Calculated properties

Calculations on Ag boundary self-diffusion along the Σ5 (210)[001] symmetrical tilt GB in fcc Ag with DFT (PBEsol) (remark: the same calculation in r2SCAN missed its lab check; may depend on the cell's width) yield a silver vacancy migration barrier in the [12̄0] direction of 0.44 eV and an activation energy for Ag self-interstitial migration along [12̄0] of 0.51 eV.